DFT results

1. gas-phase reaction TaBr$_2$Cl$_3$ + HCl → TaBrCl$_4$ + HBr: ωB97X-D3(BJ) length of the newly formed Ta–Cl bond in the first product 2.27 Å, Mayer bond order of the first product's new tantalum–chlorine bond 1.23, Hirshfeld charge of Ta in the first product 0.58 e, d(H–Br) of the new bond in the second product 1.42 Å, Mayer bond order (MBO) of the newly formed H–Br bond in the second product 0.99
2. ligand redistribution TaBr$_5$(g) + BCl$_3$(g) → TaBr$_4$Cl(g) + BBrCl$_2$(g): ωB97X-D3(BJ) length of the newly formed Ta–Cl bond in the first product 2.31 Å, Mayer bond order of the first product's new tantalum–chlorine bond 1.17, Hirshfeld charge of Ta in the first product 0.50 e, d(B–Br) of the new bond in the second product 1.90 Å, Mayer bond order (MBO) of the newly formed B–Br bond in the second product 1.34, Hirshfeld charge at the B center of the second product 0.14 e